First-principles data

Q: What does r2SCAN meta-GGA give for potassium cyanide (KCN) (space group Cc, no. 9)?
A: The electron mass 6° off the [101] direction is 0.69 m_e, the me*[010] is 0.76 m_e and the electron mass 12° off the [101̄] direction is 2.2 m_e.

Q: What does r2SCAN meta-GGA give for CsNa(SH)2 (space group I4/m)?
A: The density-of-states mass of conduction electrons is 0.40 m_e, the effective density of states in the conduction band at 300 K is 6.3e+18 per cm³, the gap to the next-higher conduction band is 1.08 eV, the mh is 2.8 m_e, the valence band DOS mass is 3.2 m_e and the Nv at 300 K is 1.5e+20 per cm³.

Q: What does r2SCAN+rVV10 give for RbScGeCl₆ (space group P312, no. 149)?
A: The minimum Sc–Cl interatomic distance is 2.49 Å, the minimum Ge–Cl interatomic distance is 2.65 Å and the minimum Rb–Cl interatomic distance is 3.23 Å.

Q: What does r2SCAN meta-GGA give for Ca₈PtZn₂ (space group C2/m, no. 12)?
A: The spectral extent of optical hyperbolicity is 0.00 eV and the average interband ε₂ between 800 and 2500 nm is 29.

Q: What does r2SCAN+rVV10 give for TlAgZrTeSeS (space group P21/m)?
A: The imaginary part of the interband dielectric function at 0.5 eV is 0.70, the imaginary part of the interband dielectric function at 0.75 eV is 0.45, the imaginary part of the interband dielectric function at 1 eV is 0.61, the imaginary part of the interband dielectric function at 1.25 eV is 1.6, the imaginary part of the interband dielectric function at 1.5 eV is 3.6 and the imaginary part of the interband dielectric function at 2 eV is 6.8.

Task: estimate the r2SCAN meta-GGA result for LaPd2P2 (space group P4/nmm) (remark: metallic, and in good metals electrons carry most of the heat).
Answer: Pugh's ductility index (B/G) 2.51, longitudinal sound velocity 5.13 km/s, speed of sound (transverse waves) 2.62 km/s, Debye velocity 2.94 km/s, Debye temp. 333 K and theoretical minimum κL 0.84 W/(m·K)

Q: What does r2SCAN meta-GGA give for Y₃RuN (space group Cmcm, no. 63)?
A: The Vzz(Ru) is -4.82 ×10²¹ V/m², the EFG asymmetry parameter η at the Ru site is 0.08, the Ru NQCC (absolute value) is 53.7 MHz, the maximum ruthenium nuclear quadrupole resonance (NQR) frequency is 16.1 MHz, the Vzz(N) is -1.04 ×10²¹ V/m² and the EFG asymmetry parameter η at the N site is 0.83.

Q: What does r2SCAN meta-GGA give for YGa (space group Cmcm, no. 63)?
A: The magnetization is 0.063 T and the DOS spin polarization at EF is 42 %.

Q: What does HSE06 hybrid DFT give for KC4O3SF9 (space group P-1)?
A: The calculated E_gap is 7.59 eV.

Q: What does r2SCAN meta-GGA give for Ba2RhAuGe (space group P4/nmm)?
A: The C_abs/V of a small sphere in water (400–700 nm) is 31 μm²/μm³ and the C_abs/V of a small sphere in water (700–1350 nm) is 8.8 μm²/μm³.

Task: estimate the r2SCAN meta-GGA result for V₁₁Rh (space group Immm, no. 71).
Answer: V 3d orbital occupancy per atom 4.0, vanadium 3d band centre (filled states only, Fermi level at zero) -1.40 eV, Rh 4d orbital occupancy per atom 8.2 and rhodium 4d band centre (filled states only, Fermi level at zero) -3.64 eV

Task: estimate the r2SCAN meta-GGA result for Mn₄AlGe (space group Pmc2₁, no. 26).
Answer: Fermi-level DOS projected onto Mn 3d orbitals (per eV per Mn atom) 0.78, Fermi-level DOS projected onto Al 3p orbitals (per eV per Al atom) 0.22, Fermi-level DOS projected onto Ge 4s orbitals (per eV per Ge atom) 0.037 and Fermi-level DOS projected onto Ge 4p orbitals (per eV per Ge atom) 0.25

Task: estimate the r2SCAN meta-GGA result for ScPd2Ga (space group P63/mmc).
Answer: imaginary part of the interband dielectric function at 0.5 eV 82, imaginary part of the interband dielectric function at 0.75 eV 32, imaginary part of the interband dielectric function at 1 eV 20, imaginary part of the interband dielectric function at 1.25 eV 17, imaginary part of the interband dielectric function at 1.5 eV 11 and imaginary part of the interband dielectric function at 2 eV 7.3

Task: estimate the r2SCAN+U result for MnHfV2O6 (space group P1).
Answer: mn* at 24° to the bc-plane normal 4.2 m_e, electron mass 11° off the [101̄] direction 9.9 m_e and electron mass 19° off the [011̄] direction 14 m_e

Task: estimate the r2SCAN meta-GGA result for Sc₂CoSn₂ (space group I4₁/amd, no. 141).
Answer: rigidity modulus 51.8 GPa, Young modulus 130 GPa, transverse contraction ratio 0.26, theoretical density 6.34 g/cc, incompressibility K 88.3 GPa and AU 0.14

Task: estimate the r2SCAN meta-GGA result for SrAl₂GeO₆ (space group C2/c, no. 15).
Answer: minimum Ge–O interatomic distance 1.73 Å, minimum Al–O interatomic distance 1.75 Å and minimum Sr–O interatomic distance 2.49 Å

Q: What does r2SCAN meta-GGA give for Y₂NiPt (space group Pmc2₁, no. 26)?
A: The Y 4d orbital occupancy per atom is 2.0, the yttrium 4d band centre (filled states only, Fermi level at zero) is -2.33 eV, the Ni 3d orbital occupancy per atom is 8.9, the nickel 3d band centre (filled states only, Fermi level at zero) is -1.56 eV, the Pt 5d orbital occupancy per atom is 9.0 and the platinum 5d band centre (filled states only, Fermi level at zero) is -3.74 eV.

Task: estimate the r2SCAN+rVV10 result for ErAgTe₂ (space group P4̄2₁m, no. 113).
Answer: stiffness coefficient c11 73.2 GPa, stiffness coefficient c12 35.8 GPa, stiffness coefficient c13 40.6 GPa, stiffness coefficient c33 68.2 GPa, stiffness coefficient c44 29.1 GPa and stiffness coefficient c66 40.5 GPa

Task: estimate the r2SCAN+rVV10 result for Tl₃Cr₂ZrSe₆ (space group C2/m, no. 12).
Answer: site-projected magnetic moment of Cr 3.12 Bohr magnetons and site-projected magnetic moment of Zr 0.06 Bohr magnetons

Task: estimate the r2SCAN meta-GGA result for MgRh₆B₅ (space group C2/m, no. 12).
Answer: B–B nearest-neighbor distance 1.79 Å, minimum Rh–B interatomic distance 2.03 Å and minimum Mg–B interatomic distance 2.57 Å

Task: estimate the r2SCAN meta-GGA result for BaHo₄Si₅O₁₇ (space group P2₁/m, no. 11).
Answer: electron band mass 0.48 m_e

Task: estimate the HSE06 hybrid DFT result for La₈N₅ (space group C2/m, no. 12).
Answer: calculated E_gap 0.00 eV

Task: estimate the r2SCAN meta-GGA result for Gd₂Ni₂Al (space group Immm, no. 71).
Answer: ωp 3.26 eV, r.m.s. Fermi speed 3.32 ×10⁵ m/s, product of resistivity and mean free path 16.5 ×10⁻¹⁶ Ω m², lowest plasma frequency ωp 2.67 eV, largest principal value of ωp 3.81 eV and best-axis ρλ 14.4 ×10⁻¹⁶ Ω m²

Q: What does r2SCAN meta-GGA give for SrThF₆ (space group Fm3̄m, no. 225)?
A: The formation enthalpy is -4.25 eV atom⁻¹.

Q: What does r2SCAN+rVV10 give for CsSnH (space group P2₁/m, no. 11)?
A: The energy above the convex hull is 0.0 meV/atom, the cohesive energy is 2.50 eV atom⁻¹, the theoretical density is 4.24 g/cc and the formation energy E_f calculated with spin–orbit coupling (SOC) is -0.308 eV atom⁻¹.

Q: What does r2SCAN+SOC give for Fr₂(NO₂)(NO₃) (space group Ima2, no. 46)?
A: The SOC-induced valence-band spin splitting is 1 meV and the conduction-band spin splitting Δc is 1 meV.

Task: estimate the r2SCAN meta-GGA result for monoclinic cobalt monogermanide.
Answer: density of electronic states at εF 0.48 per eV per atom

Q: What does r2SCAN meta-GGA give for YAlF₆ (space group Fm3̄m, no. 225)?
A: The r2SCAN gap without SOC is 8.17 eV.

Q: What does r2SCAN shifted to the HSE06 gap give for TlAgZnF₆ (space group P3̄1c, no. 163)?
A: The calculated optical absorption onset relative to Eg is 0.33 eV, the lowest photon energy with direct absorption coefficient α_dir ≥ 10 μm⁻¹ is 3.52 eV, the α at 589 nm (direct transitions only) is 0.00 per μm and the ideal solar cell efficiency for a 0.5 μm thick absorber with direct absorption only is 9.3 %.

Task: estimate the r2SCAN meta-GGA result for Nb₄AuC₂As (space group P6̄m2, no. 187).
Answer: average volume of niobium atoms by Bader partitioning 12.7 Å3, average volume of gold atoms by Bader partitioning 23.7 Å3, average volume of carbon atoms by Bader partitioning 11.7 Å3 and average volume of arsenic atoms by Bader partitioning 19.7 Å3

Q: What does r2SCAN meta-GGA give for Ba3Pt2ScO9 (space group P-3m1)?
A: The net spin moment is 0.07 Bohr magnetons per atom.

Q: What does r2SCAN meta-GGA give for La₅Ni₂In (space group I4/mcm, no. 140)?
A: The site-projected magnetic moment of Ni is 0.06 Bohr magnetons.